Calculated properties

TM predicts that the point defect Hf_Ta in tetragonal TaMnPt2 (P4/mmm, no. 123) (substitution level 1/8) has a net spin moment of the cell of 16.58 μB and a largest spin moment on one atom of 2.672 μB.
PBEsol+D3 predicts that P substituting for O in corundum-type In2O3 (R-3c) (1 in 18) has a net spin moment of the cell of 1.062 μB and a largest spin moment on one atom of 0.681 μB.
r²SCAN+D3(BJ)-ATM predicts that the neutral point defect Vac_P (site 5 of 8) in monoclinic In3Ga3Al2P8 (Pm, no. 6) (32 atoms/cell) (remark: doubtful: the moment doesn't fit the electron count, so bands are partly filled on this k-mesh) has a net spin moment of the cell of 0.889 μB and a largest spin moment on one atom of 0.083 μB.
PBEsol predicts that Cs4LiNi5S8 (Cm) (far pair) (remark: doubtful: the moment doesn't fit the electron count, so bands are partly filled on this k-mesh) has a net spin moment of the cell of 1.703 μB and a largest spin moment on one atom of 0.229 μB.